Computed values

## CuCdHfSnO6 (space group R3)
r²SCAN+rVV10 results
remark: doubtful: it includes the strain energy of another functional's geometry
energy of mixing ΔE_mix (reference states: CuCdSn₂O₆ and CuCdHf₂O₆, both in space group R3): 15.01 meV per atom